Simulation summary

Crystal  System  Method  Remark  1-standard-deviation spread of the Zn 2p XPS chemical shift over the 15 sites at which that atom is zinc [eV]
amorphous InGaZnO4  nearest metal to an H on metal at an O vacancy holding one H (charge -1; with two electrons trapped on metals)  r2SCAN ΔSCF  not checked against measurements; a learned potential made the glass; some sites may ionize in a larger cell; some sites include a lasting rearrangement of the glass; most sites are probably less stable than at charge +1  0.19